crystal; system; method; remark; core-level N 1s binding-energy shift (relative to N bonded to H, C and N in gaseous benzotriazole) [eV]
α-cristobalite SiO₂(101) surface with 2.4 OSi(CH3)3 and 2.4 OH groups per nm²; "N atom (in a molecule with no bond to the surface; bonded to H, N and C; donating an H bond to O) of intact adsorbed benzotriazole, coverage 0.61 × 10¹⁴ cm⁻²"; HSE06 ΔSCF on r2SCAN+rVV10 geometries; "not checked against measurements; one of several forms of this termination"; -0.91